Calculated properties

Ti(CH3CH(CH3)OH)(CH3CH(CH3)O)N adsorbed on N/Ti-terminated TiN(100) was studied in rev-vdW-DF2, where its d(Ti_ads–N_surf), shortest equals 1.95 angstrom, its minimum Ti(ads)-Ti(surf) bond distance equals 2.76 angstrom, its d(O_ads–Ti_surf), shortest equals 2.17 angstrom, its d(N_ads–Ti_surf), shortest equals 1.92 angstrom, its length of the longest C-C bond within the adsorbed species equals 1.52 angstrom and its d_max(Ti-O) within the adsorbate equals 2.13 angstrom.